Computed values

compound; space group; system; functional; density of states within about 0.4 eV of the Fermi energy [states/eV per atom]
V-Pd compound V2Pd3; P2_1/m; -; HISS; 0.790
LaNiO3; R-3c; Ge substituting for Ni, 1 in 8; r2SCAN meta-GGA; 0.248